Computed values

At the ωB97X-D3(BJ) level, gaseous Rh(EtCp)(cod)⁺ (doublet, cation of: (1,5-cyclooctadiene)(ethylcyclopentadienyl)rhodium) shows a q_Hirshfeld(Rh) of 0.41 e, a Hirshfeld charge on the EtCp ligand of 0.26 e, a Hirshfeld charge on the 1,5-cyclooctadiene ligand of 0.32 e, an integrated spin density on the Rh atom (Hirshfeld partitioning) of 0.53, a Hirshfeld spin population on the ethylcyclopentadienyl ligand of 0.30 and a Hirshfeld spin population on the 1,5-cyclooctadiene ligand of 0.18.
At the r²SCAN level, an O atom (bonded to 1 Ga and 2 Zn; 3.47 Å from the defect) at interstitial H (charge +1; as a hydroxyl; nearest metals Zn at 2.6 Å, Zn at 2.7 Å, Zn at 2.8 Å, Zn at 3.0 Å and Zn at 3.0 Å) in gallium zinc oxide (amorphous, 1 Ga per 5 Zn) (remark: not checked against measurements; a learned potential made the glass; includes a lasting rearrangement of the glass; without the cell's charged background, about 0.2 eV higher per unit of positive charge; with the core hole its sign may differ) shows an O 1s XPS binding energy shift (initial-state approximation) referenced to the mean of all O sites in the defect-free film of -0.89 eV and a change in the atom's initial-state O 1s binding energy on introducing the defect of -0.03 eV.
At the HSE06 (partly with r2SCAN force constants) + T-matrix and Boltzmann transport level, interstitial tantalum in 3C-carborundum (charge +3, no free-carrier scattering) (remark: the same calculation in r2SCAN missed its lab check on dopants that give free carriers; the defect's scattering is probably a little low; may not be converged in the phonon mesh; from a small supercell, whose images affect the defect strongly; rough, as a distortion around the defect is nearly unstable) shows a defect concentration giving Δκ_L/κ_L,0 = −10% at 300 K of 9.6e+17 cm⁻³ and a defect concentration giving Δκ_L/κ_L,0 = −50% at 300 K of 1.6e+19 cm⁻³.
At the LAK on r2SCAN geometries level, an O atom (neighbours Ga at 1.82 Å (which has 3 O), Ga at 1.89 Å (4 O), In at 2.22 Å (5 O); 2.98 Å from the defect) at an O vacancy (charge +2; the missing O was bonded to 1 Ga and 2 Zn; nearest metals Ga at 2.5 Å, Zn at 2.8 Å, Zn at 2.9 Å, In at 3.0 Å and Ga at 3.7 Å) in low-density a-InGaZnO4 model with ρ = 4.75 g·cm⁻³ (remark: such values missed their lab check; a learned potential made the glass) shows an oxygen-17 quadrupolar coupling C_Q of 4.96 MHz and an EFG asymmetry parameter η of 0.29.
At the r2SCAN+rVV10 level, one Zn atom on free-standing pristine monolayer 1T-ZrS2 (remark: not checked against measurements) shows a through-sheet diffusion barrier from where the atom lands of 2.75 eV.
According to rev-vdW-DF2 with HSE06 band edges, antimony replacing carbon in monoclinic tetraboron carbide (Cm, no. 8) (on the 2a site with 6 B neighbours at a mean 1.74 Å, with the pure elements as reservoirs) (remark: not converged with the cell's size; not checked against measurements) has a defect formation energy with E_F halfway between the VBM and CBM of 6.45 eV and a stable charge state q at midgap E_F of 1 e.
According to r2SCAN ΔSCF on r2SCAN+rVV10 geometries, an F atom (bonded to B; accepting 2 H bonds from O; one of 3 alike) of intact adsorbed BF3 on hydroxylated α-Al2O3(0001), with 15.3 bridging OH per nm² (coverage 0.73 per nm²) (remark: not checked against measurements) has a F 1s CLS vs. B-bonded F in gas-phase BF3 of -4.22 eV, an initial-state F 1s chemical shift referenced to B-bonded F in the free BF3 molecule of -2.66 eV and a F 1s core-level shift minus its initial-state part, relative to F bonded to B in gas-phase BF3 of -1.56 eV.
At the r2SCAN+rVV10 level, the etch step *NbOCl + *Cl → NbOCl2(g) (the Nb is an adatom, and takes Cl from the terrace) on Nb(110) with a terrace Cl coverage of 0.8 nm⁻² (1.23 nm² cell) (remark: the saddle may be that of another motion) shows a ΔZPE of the barrier of -0.01 eV.
At the r²SCAN level, O-vacancy defect near the interface of an amorphous HfO2 film on amorphous InGa3Zn2O8 (0.7 Å into the amorphous InGa3Zn2O8 from interface 2, total charge +1, reaction: H in the O vacancy → the vacancy + H on a nearby anion) (remark: one path at one site in one model; may include a change elsewhere in the stack; the products have a lower arrangement; not checked against measurements) shows a reverse barrier of 0.19 eV and a total-energy change from initial to final state of 0.89 eV.
According to HSE06 + Boltzmann transport with a constant mean free path, face-centered cubic elemental lead (r2SCAN structure) (remark: the same calculation in r2SCAN missed its lab check; the mean Hall coefficient's sign depends on the scattering that is assumed) has a weak-field ordinary Hall coefficient at 295 K of -0.299 ×10⁻¹⁰ m³/C.
At the ωB97X-D3(BJ) level, the product complex of the gas-phase protolysis SiH3N(CH3)2 + HCOOH → SiH3OCHO + HN(CH3)2 (singlet) shows a separation of the hydrogen and nitrogen atoms between which the reaction forms a bond of 1.02 angstrom and a hydrogen-nitrogen bond order from Mayer analysis for the bond that the reaction forms of 0.95.
According to RPBE on r2SCAN geometries, Ru on W's site in W2C (P-31m) (remark: not checked against measurements) has a solution energy of Ru relative to bulk Ru and bulk W of 0.57 eV.